First-principles data

1. BiSb₃S₆ (R3m): r²SCAN+D3(BJ) (remark: doubtful: it includes the strain energy of another functional's geometry) formation energy -0.34 eV/atom
2. γ-TiAl: PBEsol (remark: without LO-TO splitting) highest-frequency Γ mode without LO–TO splitting 312 1/cm
3. PbTiSe₃ (Amm2): PBE hole effective mass mh* harmonically averaged over directions 0.969 m_e
4. BeHgZn2Te4 (C2): PBEsol min. Hg–1NN distance 2.775 Å, d_max from Hg to its first coordination shell 2.788 Å